Simulation summary

PBEsol gives BiCu3 in #194 (remark: without LO-TO splitting) an ω_max(Γ) of 218 cm-1. MACE-MPA-0 (machine-learned potential) gives Ni6N in #162 (remark: without LO-TO splitting) an ω_max(Γ) of 562 cm-1. MACE-MPA-0 (machine-learned potential) gives CdZn3Se2Te2 in R3m (remark: without LO-TO splitting) an ω_max(Γ) of 207 cm-1. rVV10 predicts that C5H5ClIAs in P21/m (at 1 GPa) (remark: without LO-TO splitting) has an ω_max(Γ) of 3110 cm-1.